| crystal | symmetry | case | functional | remark | work function [eV] | measured |
|---|---|---|---|---|---|---|
| 1T-TiSe$_{2}$ | - | sheet, 3 ML | PBE+D3(BJ) | - | 5.3 | - |
| B20 NiSi | - | (001) facet, 4.5 Å thick film | DFT-r2SCAN | - | 4.8 | NiSi (Pnma): work function = 4.84 eV |
| C49 TiSi$_{2}$ | - | (110) facet, 10.3 Å thick film | DFT-r2SCAN | - | 3.4 | TiSi2 (Fddd): work function = 4.1 eV |
| Sb$_{4}$S$_{3}$Te$_{3}$ | - | Br$_\text{Te}$ defect (site 1 of 3) in a sheet, substituted fraction x = 1/6 | DFT-HSE06 | doubtful | 4.9 | - |
| TaSi$_{2}$ | - | (001) film, thickness ≈ 9 Å, Zr substituted for the outermost Ta | DFT-PBE | - | 3.5 | - |
| NbWS$_{2}$Se$_{2}$ | Cm, monoclinic | sheet, 4 ML | PBE+D3(BJ) | doubtful | 5.4 | - |
| PdTa2S3Se3 | Cm | sheet, 2 layers | PBE+D3(BJ) | doubtful | 5.3 | - |
| LiFeP | P4/nmm, tetragonal | (100) facet, 7.3 Å thick film | WC | doubtful | 4.3 | - |